{"formula": "HfNBr adsorbed on the Hf/N termination of HfN(100)", "xc": "rev-vdW-DF2", "smallest bond length between Hf of the adsorbate and N of the surface [Å]": 2.09, "shortest bond between an Hf atom of the adsorbate and an Hf atom of the surface [Å]": 2.98, "smallest bond length between Br of the adsorbate and Hf of the surface [Å]": 2.84, "smallest bond length between N of the adsorbate and Hf of the surface [Å]": 1.96, "length of the Hf–Br bond in the adsorbed state [Å]": 2.74, "length of the Hf–N bond in the adsorbed state [Å]": 1.91}